the Si-terminated NbSi2(10-12) slab with Zn substituted at one Si site 4.1 Å below the surface was studied in BEEF-vdW on rescaled rev-vdW-DF2 geometries (remark: the same calculation in rev-vdW-DF2 missed its lab check on pure metals), where its substitutional energy of Zn at the Si site (μ_Zn and μ_Si from the pure solids) equals 1.20 eV.